| Compound | System | Theory | Remark | Quadrupole coupling C_Q of ¹⁷O [MHz] |
|---|---|---|---|---|
| amorphous InGaZnO4 generated with a cooling rate of 3 K/ps | O atom (bonded to 2 In and 2 Zn; 3.88 Å from the defect) at interstitial H (charge +1; as a hydroxyl; nearest metals Ga at 2.3 Å, In at 2.5 Å, In at 2.8 Å, In at 3.1 Å and Zn at 3.2 Å) | HSE06 on r2SCAN geometries | such values missed their lab check; a learned potential made the glass | 1.24 |